First-principles data

compound  space group  system  expt.  functional  magnetic moment [μB per atom]
AuFeGa2Rh4  P4/mmm  -  -  DFT-PBEsol  0.56
cubic lanthanum ferrite  Pm-3m  -  LaFeO3 (orthorhombic perovskite, Pnma): saturation moment per atom = 0.0088 μB (single crystal, in a saturating field, weak ferromagnetic moment of canted antiferromagnet, bulk)  DFT-r2SCAN  0.82
Fe4CoIn2  R-3m  -  -  r2SCAN-L  1.50
Fe3Pt  Pm-3n  parallel magnetic moments  Fe3Pt (Cu3Au (L1_2) type, ordered, Pm-3m): saturation moment per atom = 2.2 μB (extrapolated to 0 K, magnetization)  DFT-r2SCAN  2.31